* polar Pca2₁ phase of HfO2 with 3.12 cat.% Be and compensating vacancies on 1.56% of O sites, (111) film at +2% biaxial strain, one quasi-random Hf31BeO63 cell, lowest unconstrained path found for polarization reversal in 32 formula units: DFT (LDA) (remark: not checked against measurements) transition-state energy for polarization switching, relative to the initial polar state 34.4 meV per formula unit
* silicon-doped Hf0.75Zr0.25O2 in the polar Pca2_1 phase, Si on 6.25% of cation sites, stress-free, one quasi-random Hf23Zr7Si2O64 cell, uniform polarization reversal with the polar and spacer layers swapping roles: HSE06 on r2SCAN+rVV10 geometries (remark: not checked against measurements; may be too low, as this method's own top may lie elsewhere) transition-state energy for polarization switching, relative to the initial polar state 8.5 meV per formula unit
* polar orthorhombic (Pca21) Hf0.5Zr0.5O2 with Al on 6.25% of the cation sites and W on 3.12% of the cation sites, stress-free, one quasi-random Zr15Hf14Al2WO64 cell, lowest unconstrained path found for polarization reversal in 32 formula units: HSE06 on r2SCAN+rVV10 geometries (remark: not checked against measurements; may be too low; the saddle is unconfirmed) transition-state energy for polarization switching, relative to the initial polar state 7.0 meV per formula unit
* polar Pca2₁ phase of Hf0.75Zr0.25O2 with 6.25 cat.% Sc and compensating vacancies on 1.56% of O sites, stress-free, one quasi-random Hf23Zr7Sc2O63 cell, lowest unconstrained path found for polarization reversal in 32 formula units: HSE06 on r2SCAN+rVV10 geometries (remark: not checked against measurements) transition-state energy for polarization switching, relative to the initial polar state 60.6 meV per formula unit
* GaN (wurtzite), Ca content 8.33% and Zr content 8.33% of cation sites, (0001) film at -2% biaxial strain, one quasi-random Ga40Ca4Zr4N48 cell, lowest unconstrained path found for polarization reversal in 48 formula units: r2SCAN+rVV10 (remark: not checked against measurements) transition-state energy for polarization switching, relative to the initial polar state 102.8 meV per formula unit
* polar Pca2₁ phase of Hf0.75Zr0.25O2 with 12.5 cat.% Sc and compensating vacancies on 3.12% of O sites, stress-free, one quasi-random Hf21Zr7Sc4O62 cell, lowest unconstrained path found for polarization reversal in 32 formula units: DFT (r2SCAN) (remark: not checked against measurements) transition-state energy for polarization switching, relative to the initial polar state 25.2 meV per formula unit
* Al0.67Sc0.33N (wurtzite), Ca content 8.33% and Hf content 8.33% of cation sites, stress-free, one quasi-random Al24Sc16Hf4Ca4N48 cell, lowest unconstrained path found for polarization reversal in 48 formula units: r2SCAN+rVV10 (remark: not checked against measurements) transition-state energy for polarization switching, relative to the initial polar state 38.1 meV per formula unit
* polar orthorhombic (Pca21) ZrO2 with Zn on 6.25% of the cation sites and W on 6.25% of the cation sites, stress-free, one quasi-random Zr28Zn2W2O64 cell, uniform polarization reversal through the tetragonal structure: DFT-PBEsol (remark: not checked against measurements) transition-state energy for polarization switching, relative to the initial polar state 26.7 meV per formula unit, E_reversed − E_initial (dopants fixed in place) -2.6 meV per formula unit, spontaneous polarization Ps (half the switched charge along c) 52.6 μC/cm²
* wurtzite AlN with Mg on 8.33% of the cation sites and Hf on 8.33% of the cation sites, (0001) film at -3% biaxial strain, one quasi-random Al40Mg4Hf4N48 cell, lowest unconstrained path found for polarization reversal in 48 formula units: DFT (LDA) (remark: not checked against measurements) transition-state energy for polarization switching, relative to the initial polar state 96.0 meV per formula unit
* wurtzite-type Al0.67Sc0.33N doped with zinc on 2.08% of the cation sites and oxygen on 2.08% of the anion sites, stress-free, one quasi-random Al31Sc16ZnN47O cell, uniform polarization reversal through the layered hexagonal structure: DFT-PBEsol (remark: not checked against measurements) transition-state energy for polarization switching, relative to the initial polar state 53.2 meV per formula unit, E_reversed − E_initial (dopants fixed in place) 6.2 meV per formula unit
* wurtzite ZnS doped with 33.3% Cd on the cation sites, stress-free, one quasi-random Zn32Cd16S48 cell, lowest unconstrained path found for polarization reversal in 48 formula units: DFT-PBEsol (remark: not checked against measurements) transition-state energy for polarization switching, relative to the initial polar state 73.7 meV per formula unit
* polar orthorhombic HfO2 (space group Pca2_1) with 3.12% of the cations replaced by Si and 3.12% by Ce, stress-free, one quasi-random Hf30SiCeO64 cell, uniform polarization reversal through the tetragonal structure: DFT (r2SCAN) (remark: not checked against measurements; the tetragonal structure is distorted) transition-state energy for polarization switching, relative to the initial polar state 34.3 meV per formula unit, E_reversed − E_initial (dopants fixed in place) -7.7 meV per formula unit, spontaneous polarization Ps (half the switched charge along c) 46.6 μC/cm²
* AlN (wurtzite), Be content 8.33% and Hf content 8.33% of cation sites, stress-free, one quasi-random Al40Be4Hf4N48 cell, lowest unconstrained path found for polarization reversal in 48 formula units: HSE06 on r2SCAN+rVV10 geometries (remark: not checked against measurements) transition-state energy for polarization switching, relative to the initial polar state 69.4 meV per formula unit
* polar orthorhombic Hf0.5Zr0.5O2 (space group Pca2_1) with 9.38% of the cations replaced by Y and 9.38% by V, stress-free, one quasi-random Hf13Zr13Y3V3O64 cell, lowest unconstrained path found for polarization reversal in 32 formula units: HSE06 on r2SCAN+rVV10 geometries (remark: not checked against measurements; the polar phase is strongly distorted; the path passes a structure below both polar states) transition-state energy for polarization switching, relative to the initial polar state 14.7 meV per formula unit
* AlN (wurtzite), Li content 4.17% and Si content 8.33% of cation sites, stress-free, one quasi-random Al42Si4Li2N48 cell, uniform polarization reversal through the layered hexagonal structure: DFT (LDA) (remark: not checked against measurements) transition-state energy for polarization switching, relative to the initial polar state 194.5 meV per formula unit, E_reversed − E_initial (dopants fixed in place) -3.0 meV per formula unit, spontaneous polarization Ps (half the switched charge along c) 136.9 μC/cm²
* polar orthorhombic ZrO2 (space group Pca2_1) with 6.25% of the cations replaced by Sr and 12.5% by Ta, stress-free, one quasi-random Zr26Ta4Sr2O64 cell, lowest unconstrained path found for polarization reversal in 32 formula units: DFT (r2SCAN) (remark: not checked against measurements; its saddle is one of uniform reversal) transition-state energy for polarization switching, relative to the initial polar state 17.0 meV per formula unit
* polar orthorhombic (Pca21) ZrO2 with Ga on 6.25% of the cation sites and compensating vacancies on 1.56% of the O sites, (111) film at -1% biaxial strain, one quasi-random Zr30Ga2O63 cell, uniform polarization reversal with the polar and spacer layers swapping roles: DFT-PBEsol (remark: not checked against measurements; the polar phase is strongly distorted) transition-state energy for polarization switching, relative to the initial polar state 21.1 meV per formula unit, E_reversed − E_initial (dopants fixed in place) 16.8 meV per formula unit, spontaneous polarization Ps (half the switched charge along c) 39.4 μC/cm²
* polar Pca2₁ phase of HfO2 with 6.25 cat.% Sc and compensating vacancies on 1.56% of O sites, (111) film at +1% biaxial strain, one quasi-random Hf30Sc2O63 cell, lowest unconstrained path found for polarization reversal in 32 formula units: r2SCAN+rVV10 (remark: not checked against measurements) transition-state energy for polarization switching, relative to the initial polar state 41.0 meV per formula unit
* polar orthorhombic (Pca21) Hf0.5Zr0.5O2 with Mg on 6.25% of the cation sites and Ta on 12.5% of the cation sites, stress-free, one quasi-random Hf13Zr13Ta4Mg2O64 cell, uniform polarization reversal through the tetragonal structure: r2SCAN+rVV10 (remark: not checked against measurements; the tetragonal structure is distorted) transition-state energy for polarization switching, relative to the initial polar state 55.9 meV per formula unit, E_reversed − E_initial (dopants fixed in place) -8.4 meV per formula unit, spontaneous polarization Ps (half the switched charge along c) 52.2 μC/cm²
* polar Pca2₁ phase of ZrO2 with 6.25 cat.% Er and compensating vacancies on 1.56% of O sites, (111) film at 0% biaxial strain, one quasi-random Zr30Er2O63 cell, lowest unconstrained path found for polarization reversal in 32 formula units: HSE06 on r2SCAN+rVV10 geometries (remark: not checked against measurements) transition-state energy for polarization switching, relative to the initial polar state 28.3 meV per formula unit
* Mg-substituted wurtzite AlN, 18.8% on cation sites, with 6.25% of N sites vacant to compensate, stress-free, one quasi-random Al39Mg9N45 cell, uniform polarization reversal through the layered hexagonal structure: DFT (LDA) (remark: not checked against measurements) transition-state energy for polarization switching, relative to the initial polar state 78.4 meV per formula unit, E_reversed − E_initial (dopants fixed in place) 10.9 meV per formula unit
* polar orthorhombic Hf0.5Zr0.5O2 (space group Pca2_1) with 3.12% of the cations replaced by Sr and 3.12% by W, stress-free, one quasi-random Hf15Zr15SrWO64 cell, lowest unconstrained path found for polarization reversal in 32 formula units: HSE06 on r2SCAN+rVV10 geometries (remark: not checked against measurements; its saddle is one of uniform reversal) transition-state energy for polarization switching, relative to the initial polar state 30.1 meV per formula unit
* Hf0.5Zr0.5O2 in the polar orthorhombic Pca2_1 structure with Al replacing 6.25% and Ti replacing 3.12% of the cations, charge-balanced by vacancies on 1.56% of the O sites, stress-free, one quasi-random Zr15Hf14Al2TiO63 cell, lowest unconstrained path found for polarization reversal in 32 formula units: DFT (r2SCAN) (remark: not checked against measurements) transition-state energy for polarization switching, relative to the initial polar state 21.9 meV per formula unit
* wurtzite ZnO with Y on 12.5% of the cation sites and compensating vacancies on 6.25% of the cation sites, stress-free, one quasi-random Zn39Y6O48 cell, uniform polarization reversal through the layered hexagonal structure: DFT (LDA) (remark: not checked against measurements; includes an atom's hop to another site) transition-state energy for polarization switching, relative to the initial polar state 122.5 meV per formula unit, E_reversed − E_initial (dopants fixed in place) 29.7 meV per formula unit